Computed values

[PBEsol] C₄ScSr [C2/m, monoclinic]: formation enthalpy = -0.01 eV/atom
[LDA] Ni₃Sn₂Zn₃ [Pmm2, orthorhombic] (remark: doubtful: it includes the strain energy of another functional's geometry): formation enthalpy = -0.03 eV/atom
[PBE] Pr3Ni4Pb4 [Immm]: formation enthalpy = -0.26 eV/atom
[PBE] CaMgP₄Ti₂ [P4/mmm, tetragonal]: formation enthalpy = -0.75 eV/atom